crystal  functional  remark  zero-frequency dielectric constant
silicon calcium oxynitride glass (Si0.69Ca0.31O0.676N0.676)  DFT-r2SCAN  a learned potential made the glass  9.76